DFT results

| Compound | Case | Functional | Remark | Mean Cl nearest-neighbour bond length [Å] | Cl off-centering distance [Å] | Average nearest-neighbor distance of the replaced atom in the undoped crystal [Å] |
|---|---|---|---|---|---|---|
| CdTe (F-43m) with Cl on 3.12% of the Te sites (4.5×10²⁰ cm⁻³) | periodic array of neutral dopants, at the undoped r2SCAN+rVV10 lattice, site symmetry -43m | r2SCAN meta-GGA | not checked against measurements | 2.823 | 0.00 | 2.822 |